DFT results

Crystal  Space group  Functional  Result
monoclinic MnTaO4  C2/m, monoclinic  r2SCAN+U  mean Bader basin volume (Mn) 8.1 Å³; mean Bader basin volume (Ta) 9.6 Å³; mean Bader basin volume (O) 14.4 Å³
monoclinic CsLiMoBr6  C2, monoclinic  r2SCAN+U+rVV10  mean Bader basin volume (Cs) 39.4 Å³; mean Bader basin volume (Li) 3.7 Å³; mean Bader basin volume (Mo) 13.8 Å³; mean Bader basin volume (Br) 38.1 Å³
monoclinic Y2Pt6Ge  C2/m, monoclinic  r2SCAN  mean Bader basin volume (Y) 14.0 Å³; mean Bader basin volume (Pt) 20.3 Å³; mean Bader basin volume (Ge) 12.1 Å³
monoclinic K2UNp2S6  C2/m, monoclinic  r2SCAN+rVV10  mean Bader basin volume (K) 22.0 Å³; mean Bader basin volume (U) 20.0 Å³; mean Bader basin volume (Np) 21.1 Å³; mean Bader basin volume (S) 34.1 Å³
rhombohedral Zr3O  R32, rhombohedral  r2SCAN  mean Bader basin volume (Zr) 20.5 Å³; mean Bader basin volume (O) 10.3 Å³
monoclinic C8H14INO2Si  P2_1, monoclinic  r2SCAN+rVV10  mean Bader basin volume (N) 10.5 Å³; mean Bader basin volume (H) 6.5 Å³; mean Bader basin volume (Si) 4.7 Å³; mean Bader basin volume (C) 9.7 Å³; mean Bader basin volume (O) 17.3 Å³; mean Bader basin volume (I) 54.4 Å³
orthorhombic Ba4SnSbO  Cmcm, orthorhombic  r2SCAN+rVV10  mean Bader basin volume (Ba) 30.0 Å³; mean Bader basin volume (Sn) 59.2 Å³; mean Bader basin volume (Sb) 58.2 Å³; mean Bader basin volume (O) 17.1 Å³
C26H24N6O4  P-1  r2SCAN+rVV10  mean Bader basin volume (C) 10.0 Å³; mean Bader basin volume (H) 5.4 Å³; mean Bader basin volume (O) 16.8 Å³; mean Bader basin volume (N) 14.4 Å³
YTi2Nb  P4/mmm  r2SCAN  mean Bader basin volume (Y) 20.0 Å³; mean Bader basin volume (Ti) 19.2 Å³; mean Bader basin volume (Nb) 26.2 Å³
triclinic C11H9ClN2O2  P-1, triclinic  r2SCAN+rVV10  mean Bader basin volume (C) 9.5 Å³; mean Bader basin volume (H) 5.5 Å³; mean Bader basin volume (O) 15.9 Å³; mean Bader basin volume (N) 16.3 Å³; mean Bader basin volume (Cl) 31.5 Å³
orthorhombic NbPd2Au  Pmmn, orthorhombic  r2SCAN  mean Bader basin volume (Nb) 13.0 Å³; mean Bader basin volume (Pd) 16.2 Å³; mean Bader basin volume (Au) 18.4 Å³
hexagonal Ag3BO3  P6_3/mmc, hexagonal  r2SCAN+rVV10  mean Bader basin volume (Ag) 18.8 Å³; mean Bader basin volume (B) 1.5 Å³; mean Bader basin volume (O) 12.4 Å³
Ba8Au3N  C222  r2SCAN  mean Bader basin volume (Ba) 46.6 Å³; mean Bader basin volume (Au) 51.9 Å³; mean Bader basin volume (N) 21.8 Å³
orthorhombic Cs3Br2F  Cmcm, orthorhombic  r2SCAN+rVV10  mean Bader basin volume (Cs) 38.6 Å³; mean Bader basin volume (Br) 45.1 Å³; mean Bader basin volume (F) 19.5 Å³
orthorhombic CeEuAgTe3  Cmcm, orthorhombic  r2SCAN+rVV10  mean Bader basin volume (Ag) 22.4 Å³; mean Bader basin volume (Ce) 22.2 Å³; mean Bader basin volume (Eu) 22.6 Å³; mean Bader basin volume (Te) 40.5 Å³
orthorhombic C7H6Cl2OS  P2_12_12_1, orthorhombic  r2SCAN+rVV10  mean Bader basin volume (C) 10.7 Å³; mean Bader basin volume (H) 6.2 Å³; mean Bader basin volume (O) 17.8 Å³; mean Bader basin volume (S) 15.5 Å³; mean Bader basin volume (Cl) 30.3 Å³
defect stannite ZnIn2Se4  I-42m  r2SCAN+rVV10  mean Bader basin volume (Zn) 14.9 Å³; mean Bader basin volume (In) 20.8 Å³; mean Bader basin volume (Se) 33.0 Å³
monoclinic ZnTiV(PO4)3  Cc, monoclinic  r2SCAN+U  mean Bader basin volume (Zn) 10.2 Å³; mean Bader basin volume (Ti) 6.9 Å³; mean Bader basin volume (V) 7.7 Å³; mean Bader basin volume (P) 2.8 Å³; mean Bader basin volume (O) 15.1 Å³
triclinic C16H21ClNRu  P-1, triclinic  r2SCAN+rVV10  mean Bader basin volume (N) 10.6 Å³; mean Bader basin volume (H) 6.4 Å³; mean Bader basin volume (Ru) 14.6 Å³; mean Bader basin volume (C) 9.8 Å³; mean Bader basin volume (Cl) 30.2 Å³
trigonal Mg3PtAg2  P-3m1, trigonal  r2SCAN  mean Bader basin volume (Mg) 5.8 Å³; mean Bader basin volume (Pt) 32.6 Å³; mean Bader basin volume (Ag) 26.2 Å³
monoclinic Na4B2O5  C2/c, monoclinic  r2SCAN  mean Bader basin volume (Na) 8.4 Å³; mean Bader basin volume (B) 1.6 Å³; mean Bader basin volume (O) 17.2 Å³
orthorhombic SrLaAu2Ge2  Imm2, orthorhombic  r2SCAN  mean Bader basin volume (Sr) 18.9 Å³; mean Bader basin volume (La) 22.9 Å³; mean Bader basin volume (Au) 28.6 Å³; mean Bader basin volume (Ge) 24.3 Å³
orthorhombic La2Rh3Ir2B4  Fmmm, orthorhombic  r2SCAN  mean Bader basin volume (La) 19.5 Å³; mean Bader basin volume (Rh) 16.4 Å³; mean Bader basin volume (Ir) 17.6 Å³; mean Bader basin volume (B) 8.6 Å³
tetragonal Ti4MnIr  P4/mmm, tetragonal  r2SCAN  mean Bader basin volume (Ti) 12.2 Å³; mean Bader basin volume (Mn) 18.2 Å³; mean Bader basin volume (Ir) 22.8 Å³